- a-InGaZnO4 (cooling rate 3 K/ps), O atom (bonded to 1 In and 2 Zn at 1.90 to 2.09 Å), pristine, quenched model 7: r2SCAN (remark: such values missed their lab check; a learned potential made the glass; the sign means little, as η is near 1) ¹⁷O QCC (C_Q) 4.31 MHz, asymmetry parameter of the nuclear quadrupole interaction 0.97
- amorphous In-Zn-O with In:Zn = 1:3, O atom (bonded to 1 In and 3 Zn; 2.56 Å from the defect) at an O vacancy holding one H (charge +1; as H on metal; the missing O was bonded to 1 In and 3 Zn; nearest metals In at 1.9 Å, Zn at 2.0 Å, Zn at 2.0 Å, Zn at 2.3 Å and Zn at 3.4 Å): LAK on r²SCAN geometries (remark: such values missed their lab check; a learned potential made the glass; includes a lasting rearrangement of the glass) ¹⁷O QCC (C_Q) -2.08 MHz
- amorphous Ga2O3, O atom (bonded to 3 Ga; 2.68 Å from the defect) (the higher in coupling of 2 such) at an O vacancy holding one H (charge -1; as H on metal; the missing O was bonded to 3 Ga; nearest metals Ga at 1.6 Å, Ga at 1.6 Å, Ga at 2.1 Å, Ga at 3.3 Å and Ga at 3.4 Å): LAK on r²SCAN geometries (remark: such values missed their lab check; a learned potential made the glass; metals trap two of the electrons, and in HSE06 such forms are almost never as stable as charge +1) ¹⁷O QCC (C_Q) 6.41 MHz
- amorphous In-Ga-Zn oxide (In:Ga:Zn = 2:1:1), O atom (bonded to 2 In and 1 Zn; 3.30 Å from the defect) at interstitial H (charge -1; as H on metal; nearest metals In at 1.7 Å, Zn at 2.3 Å, Ga at 3.0 Å, In at 3.4 Å and In at 3.4 Å): LAK on r²SCAN geometries (remark: such values missed their lab check; a learned potential made the glass; usually not the lowest form at this charge) ¹⁷O QCC (C_Q) 4.08 MHz